MoCl5 adsorbed on Mo(321) already carrying 7.2 CH3 adsorbates per square nanometre (surface cell area 1.11 nm²) was studied in RPBE//rev-vdW-DF2 (remark: the same calculation in rev-vdW-DF2 missed its lab check on clean surfaces; the layer rearranges into a higher form than its reference, and a lower one may exist; an adsorbed state may be short-lived; it may split as it lands; the search may have missed a lower arrangement of the layer), where its adsorption energy penalty vs. the clean surface (positive = weaker binding) equals 5.51 eV.

Within RPBE//rev-vdW-DF2, RuO4 adsorbed on Ru(0001) already carrying 5.9 CO adsorbates per square nanometre (surface cell area 1.02 nm²) (remark: the same calculation in rev-vdW-DF2 missed its lab check on clean surfaces; an adsorbed state may be short-lived; it may split as it lands; a ligand has nearly left the adsorbed molecule) is found to have an adsorption energy penalty vs. the clean surface (positive = weaker binding) of 1.51 eV.

Within optB88-vdW//rev-vdW-DF2, HF on F/Rh(111) at an F precoverage of 9.9 atoms/nm² (surface cell area 1.01 nm²) (remark: the same calculation in rev-vdW-DF2 missed its lab check on clean surfaces; an adsorbed state may be short-lived; it binds differently on the clean surface) is found to have an adsorption energy penalty vs. the clean surface (positive = weaker binding) of -0.55 eV.